DFT results

magnesium lead tin telluride Mg2PbSnTe4 (P2/m) by TASK => harmonic mean of the directional hole effective masses 0.264 m0
Ru5CoPd3Pt (Pmm2) by r2SCAN (remark: doubtful) => average volume per atom 14 Å³/atom